First-principles data

At the r2SCAN+rVV10 level, tetragonal Tl2UOF5 (I4mm, No. 107) shows an electron DOS effective mass of 38 m₀, a conduction-band effective DOS at 300 K of 5.8e+21 per cm³, a gap to the next-higher conduction band in the same spin channel of 0.02 eV, a hole effective mass of 42 m₀, a hole density-of-states effective mass of 15 m₀ and an effective density of states at the valence band edge at 300 K of 1.4e+21 per cm³.
According to r²SCAN, monoclinic Hf2Nb3Si4 (P21/c, No. 14) has a plasma energy of 3.12 eV, a √⟨v_F²⟩ of 4.38 ×10⁵ m/s, a λ × ρ0 of 23.4 ×10⁻¹⁶ Ω m², a plasma frequency along the direction where it is lowest of 2.88 eV, a highest plasma frequency ωp in any direction of 3.41 eV and a resistivity–mean free path product along the best axis of 20.0 ×10⁻¹⁶ Ω m².
According to r2SCAN+rVV10, Ca4HgBr8 (C2/m) has an energy separation ΔE to the next valence band of 1.55 eV.
At the r²SCAN level, cubic TiCu4Au (F-43m, No. 216) shows an unscreened Drude ħω_p of 3.57 eV, an absorptance averaged over the solar spectrum in the opaque limit of 40 %, a visible light transmittance of a 10 nm film of 19 % and a mean interband ε″ (800–2500 nm) of 49.
At the r²SCAN level, monoclinic Ag6Au5Ga (C2/m, No. 12) shows a Ga 4p PDOS per atom integrated over occupied states of 2.6 and a centroid of the occupied Ga 4p PDOS (EF = 0) of -3.81 eV.
At the r2SCAN+rVV10 level, cubic Cs2TlRhBr6 (Fm-3m, No. 225) shows an E above hull of 13 meV atom⁻¹, a cohesive energy of the solid of 3.12 eV/atom, a ρ of 5.17 g/cc and a spin-orbit-corrected formation energy per atom of -1.243 eV/atom.
According to r²SCAN, orthorhombic SrMg2WN4 (Pmn21, No. 31) has a C11 of 192 GPa, a C12 of 110 GPa, a C13 of 92.9 GPa, a C22 of 128 GPa, a C23 of 52.8 GPa and a C33 of 177 GPa.
According to r²SCAN, orthorhombic AuZn4Ga (Imma, No. 74) has a plasma energy of 7.13 eV, a √⟨v_F²⟩ of 11.3 ×10⁵ m/s, a λ × ρ0 of 11.6 ×10⁻¹⁶ Ω m², a plasma frequency along the direction where it is lowest of 5.52 eV, a highest plasma frequency ωp in any direction of 8.11 eV and a resistivity–mean free path product along the best axis of 9.32 ×10⁻¹⁶ Ω m².
At the r²SCAN level, Gd2S3 (Pnma) shows an effective mass of electrons of 0.44 m₀.
According to r²SCAN, monoclinic Sr4Mg3Ag2 (C2/m, No. 12) has a width of the hyperbolic region of 0.00 eV and a mean interband ε″ (800–2500 nm) of 36.
According to r²SCAN, orthorhombic Sc4C2Se (Cmcm, No. 63) has a scandium 3d density of states at the Fermi energy per eV per scandium atom of 0.56, a carbon 2p density of states at the Fermi energy per eV per carbon atom of 0.053 and a selenium 4p density of states at the Fermi energy per eV per selenium atom of 0.017.
At the r²SCAN level, tetragonal Sr2Mn3Sb2O2 (I4/mmm, No. 139) shows a bulk elastic modulus of 60 GPa.
According to r²SCAN, Na3VO2S2 (Pbca) has an effective mass of electrons of 19.00 m₀.
At the r²SCAN level, monoclinic MgPt3In2 (P2/m, No. 10) shows a minimum magnesium–platinum bond distance d_min of 2.79 Å and a minimum platinum–indium bond distance d_min of 2.81 Å.
At the r2SCAN+rVV10 level, C20H18I2N2O6Pd (P-1) shows a mean N Bader volume of 17.6 Å^3, a mean H Bader volume of 5.8 Å^3, a mean Pd Bader volume of 20.7 Å^3, a mean C Bader volume of 9.6 Å^3, a mean O Bader volume of 15.3 Å^3 and a mean I Bader volume of 52.8 Å^3.
At the r²SCAN level, ErYCu2O4 (P-3m1) shows a basal-plane hole effective mass of 2.6 m₀ and an effective hole mass along the crystallographic c axis of 13 m₀.